Simulation summary

r2SCAN meta-GGA predicts that a suspended (110)-oriented film, 1.21 nm in thickness, of cubic elemental rhodium (#225) (9 atomic layers, with 9.8 Cl atoms/nm² adsorbed in an ordered layer on the top face, 300 K, current along [1-10], by projection on atomic spheres) (remark: magnetic here, unlike the bulk, perhaps spuriously; functionals differ widely on its moments; the adsorbed atoms are so close that they probably repel and overlap) has a proportion of the total ballistic conductance G_bal in the chlorine adlayer of 2.3 %, a G_layer/G_total (ballistic, layer 1 from the top) of 10.4 %, a G_layer/G_total (ballistic, layer 2 from the top) of 11.8 %, a G_layer/G_total (ballistic, layer 3 from the top) of 11.9 %, a G_layer/G_total (ballistic, layer 4 from the top) of 9.8 % and a G_layer/G_total (ballistic, layer 5 from the top) of 10.9 %. r2SCAN meta-GGA predicts that an isolated [111] nanowire with a diameter of 1.68 nm, made of cubic scandium trialuminide (#221) (92 atoms per repeat, as Al69Sc23, 300 K, current along the wire, by projection on atomic spheres) (remark: the k-mesh may miscount a channel) has a ballistic conductance fraction at undercoordinated sites of 66.0 %. r2SCAN meta-GGA predicts that a suspended (110)-oriented film, 2.95 nm in thickness, of cubic ruthenium monoaluminide (#221) (14 atomic layers, with 7.9 O atoms/nm² adsorbed in an ordered layer on the top face, 300 K, current along [001], by projection on atomic spheres) (remark: magnetic here, unlike the bulk, perhaps spuriously; functionals differ widely on its moments) has a fraction of the ballistic conductance carried by layer 12 from the top (Al/Ru) of 7.0 %, a fraction of the ballistic conductance carried by layer 13 from the top (Al/Ru) of 7.0 % and a fraction of the ballistic conductance carried by layer 14 from the top (Al/Ru) of 7.6 %. r2SCAN meta-GGA predicts that a suspended (100)-oriented film, 3.1 nm in thickness, of cubic cobalt disilicide (#225) (23 atomic layers, both faces Si-terminated, 300 K, current along [011], by projection on atomic spheres) has a proportion of the total ballistic conductance G_bal in atomic plane 1 from the top (a plane of silicon) of 4.3 %, a proportion of the total ballistic conductance G_bal in atomic plane 2 from the top (a plane of cobalt) of 8.3 %, a proportion of the total ballistic conductance G_bal in atomic plane 3 from the top (a plane of silicon) of 1.6 %, a proportion of the total ballistic conductance G_bal in atomic plane 4 from the top (a plane of cobalt) of 5.8 %, a proportion of the total ballistic conductance G_bal in atomic plane 5 from the top (a plane of silicon) of 1.6 % and a proportion of the total ballistic conductance G_bal in atomic plane 6 from the top (a plane of cobalt) of 6.4 %. r2SCAN meta-GGA gives a suspended (100)-oriented film, 1.16 nm in thickness, of cubic iridium (#225) (6 atomic layers, with 6.7 H atoms/nm² adsorbed in an ordered layer on the top face, 300 K, current along [011], by projection on atomic spheres) a proportion of the total ballistic conductance G_bal in the hydrogen adlayer of 0.1 %, a G_layer/G_total (ballistic, layer 1 from the top) of 17.4 %, a G_layer/G_total (ballistic, layer 2 from the top) of 14.4 %, a G_layer/G_total (ballistic, layer 3 from the top) of 15.9 %, a G_layer/G_total (ballistic, layer 4 from the top) of 16.1 % and a G_layer/G_total (ballistic, layer 5 from the top) of 16.4 %. r2SCAN meta-GGA gives a free-standing 0.61 nm thick (110) film of NiAl (Pm-3m) (3 atomic layers, with 8.6 Cl atoms/nm² adsorbed in an ordered layer on the top face, 300 K, current along [001], by projection on atomic spheres) (remark: the adsorbed atoms are so close that they probably repel and overlap) a proportion of the total ballistic conductance G_bal in the chlorine adlayer of 3.1 %, a fraction of the ballistic conductance carried by layer 1 from the top (Al/Ni) of 31.1 %, a fraction of the ballistic conductance carried by layer 2 from the top (Al/Ni) of 31.5 % and a fraction of the ballistic conductance carried by layer 3 from the top (Al/Ni) of 34.3 %. r2SCAN meta-GGA predicts that a suspended (001)-oriented film, 1.71 nm in thickness, of tetragonal tantalum monophosphide (#109) (12 atomic layers, unlike faces with the top one Ta-terminated, 300 K, current along the more conductive in-plane <100> axis, by projection on atomic spheres) (remark: magnetic here, unlike the bulk, perhaps spuriously; functionals differ widely on its moments) has a proportion of the total ballistic conductance G_bal in atomic plane 1 from the top (a plane of tantalum) of 31.4 %, a proportion of the total ballistic conductance G_bal in atomic plane 2 from the top (a plane of phosphorus) of 1.3 %, a proportion of the total ballistic conductance G_bal in atomic plane 3 from the top (a plane of tantalum) of 14.8 %, a proportion of the total ballistic conductance G_bal in atomic plane 4 from the top (a plane of phosphorus) of 0.9 %, a proportion of the total ballistic conductance G_bal in atomic plane 5 from the top (a plane of tantalum) of 10.2 % and a proportion of the total ballistic conductance G_bal in atomic plane 6 from the top (a plane of phosphorus) of 1.0 %. r2SCAN meta-GGA gives a suspended (100)-oriented film, 2.9 nm in thickness, of tetragonal copper dialuminide (#140) (29 atomic layers, both faces Al-terminated and cut 1.09 Å above the next Al layer, 300 K, current along [001], by projection on atomic spheres) a proportion of the total ballistic conductance G_bal in atomic plane 13 from the top (a plane of aluminum) of 2.4 %, a proportion of the total ballistic conductance G_bal in atomic plane 14 from the top (a plane of aluminum) of 2.5 % and a proportion of the total ballistic conductance G_bal in atomic plane 15 from the top (a plane of copper) of 6.0 %. r2SCAN meta-GGA gives a suspended (100)-oriented film, 1.2 nm in thickness, of cubic aluminium (#225) (6 atomic layers, 300 K, current along [011], by projection on atomic spheres) a G_layer/G_total (ballistic, layer 1 from the top) of 18.7 %, a G_layer/G_total (ballistic, layer 2 from the top) of 14.8 % and a G_layer/G_total (ballistic, layer 3 from the top) of 16.4 %. DFT (PBEsol) gives a suspended (111)-oriented film, 1.87 nm in thickness, of cubic cobalt monoaluminide (#221) (23 atomic layers, both faces Al-terminated, 300 K, current along [10-1], by projection on atomic spheres) a proportion of the total ballistic conductance G_bal in atomic plane 7 from the top (a plane of aluminum) of 0.3 %, a proportion of the total ballistic conductance G_bal in atomic plane 8 from the top (a plane of cobalt) of 7.0 %, a proportion of the total ballistic conductance G_bal in atomic plane 9 from the top (a plane of aluminum) of 0.3 %, a proportion of the total ballistic conductance G_bal in atomic plane 10 from the top (a plane of cobalt) of 6.7 %, a proportion of the total ballistic conductance G_bal in atomic plane 11 from the top (a plane of aluminum) of 0.3 % and a proportion of the total ballistic conductance G_bal in atomic plane 12 from the top (a plane of cobalt) of 6.5 %. r2SCAN meta-GGA gives an isolated [2-1-10] nanowire with a diameter of 1.53 nm, made of hexagonal osmium (#194) (36 atoms per repeat, 300 K, current along the wire, by projection on atomic spheres) a ballistic conductance fraction at undercoordinated sites of 61.0 %. r2SCAN meta-GGA predicts that a suspended (111)-oriented film, 0.78 nm in thickness, of cubic Al1 Ir1 (#221) (9 atomic layers, both faces Al-terminated, 300 K, current along [10-1], by projection on atomic spheres) has a proportion of the total ballistic conductance G_bal in atomic plane 1 from the top (a plane of aluminum) of 3.4 %, a proportion of the total ballistic conductance G_bal in atomic plane 2 from the top (a plane of iridium) of 23.5 %, a proportion of the total ballistic conductance G_bal in atomic plane 3 from the top (a plane of aluminum) of 1.9 %, a proportion of the total ballistic conductance G_bal in atomic plane 4 from the top (a plane of iridium) of 20.6 % and a proportion of the total ballistic conductance G_bal in atomic plane 5 from the top (a plane of aluminum) of 1.3 %.